Q: What does HSE06+D3(BJ) give for AlICl6 (P21, monoclinic)?
A: The theoretical maximum bandgap in the neighbourhood of the Fermi energy is 3.430 eV and the theoretical energy gap between occupied and unoccupied states is 3.430 eV.

Task: estimate the r2SCAN meta-GGA result for Al substituting for Si in V3C2Si (P63/mmc) (1 in 8).
Answer: density of states N(E) averaged over approximately EF ± 0.4 eV 0.636 states/eV per atom

Q: What does PET-OMat-S (machine-learned potential) give for Mg3CdGe2 (Pn-3m, cubic)?
A: The cell volume per atom is 22.6 A^3/atom.

Task: estimate the DFT (PBEsol) result for Zr substituting for Sc in Mg6LaSc (P4/mmm) (1 in 4).
Answer: energy of substitution 0.54 eV